DFT (LDA) gives the (001) surface of KSbSe2 (space group P2/c) (12.5 Å film) an electron affinity of 4.1 eV.
DFT-PBE predicts that a (010)-oriented surface of Mg2CdZnO4 (space group Amm2) (d_slab = 12.0 Å) has an electron affinity of 4.4 eV.
MS2 predicts that the (100) surface of NaAlGe (space group P4/nmm) (8.4 Å film) has an electron affinity of 3.2 eV.
HSE06@PBE gives a (11-20)-oriented surface of AlBN2 (space group P3m1) (d_slab = 8.6 Å) an electron affinity of 2.1 eV.
PBE+U predicts that a (100)-oriented surface of ordered Zr0.5Ti0.5O2 (space group Pmn21) (d_slab = 3.9 Å) has an electron affinity of 2.9 eV.
hybrid DFT (HSE06) gives a 2D form of ordered W0.5Mo0.5S2 (space group Pmma) (2-layer-thick film) an electron affinity of 4.0 eV.
PBE+D3 gives a 2D form of BiSbS2I2 (space group Pmn21) (layer count 1) an electron affinity of 4.1 eV.
DFT-PBEsol gives the (100) surface of NaAgO2 (space group C2/m) (8.4 Å film) an electron affinity of 4.8 eV.